DFT results

At the MACE-MPA-0 (machine-learned potential) level, a neutral Al-on-Ga antisite in PtGaAl4 (Fddd) (24-atom cell, from the pure elements) shows a formation energy of 0.5 eV.